DFT results

Q: What does r2SCAN+D3(BJ)-ATM give for Ca4Cu3Al (Pmm2)?
A: The DOS within ~0.4 eV of E_F is 0.624 states/eV per atom.

Q: What does WC give for the point defect Ru_Ti in TiAu4 (C2/m) (1-in-6 replacement)?
A: The DOS within ~0.4 eV of E_F is 0.647 states/eV per atom, the spin polarisation near the Fermi level is 0.73 %, the cell spin magnetic moment is 3.207 μ_B and the highest spin magnetic moment among all atomic sites is 1.712 μ_B.

Q: What does r2SCAN+SOC give for Ca2Ag3AlSn4 (C222)?
A: The DOS within ~0.4 eV of E_F is 0.208 states/eV per atom.

Task: estimate the HSE06 result for the point defect In_Sb (3-fold site) in kagome metal KV3Sb5 (1-in-15 replacement).
Answer: DOS within ~0.4 eV of E_F 0.438 states/eV per atom

Q: What does PBEsol give for Sc2AuAl3 (R-3m)?
A: The DOS within ~0.4 eV of E_F is 0.712 states/eV per atom.

Q: What does r2SCAN give for TaMo2 (P-3m1)?
A: The DOS within ~0.4 eV of E_F is 0.524 states/eV per atom.

Task: estimate the PBEsol result for CaNi4O8 (R-3m).
Answer: DOS within ~0.4 eV of E_F 0.614 states/eV per atom, spin polarisation near the Fermi level 32.29 % and highest spin magnetic moment among all atomic sites 1.234 μ_B

Task: estimate the r2SCAN+D3(BJ)-ATM+SOC result for Sb substituting for Pt (site 2 of 2) in ZrTa2Pt2Se10 (P3m1) (1 in 6).
Answer: DOS within ~0.4 eV of E_F 0.341 states/eV per atom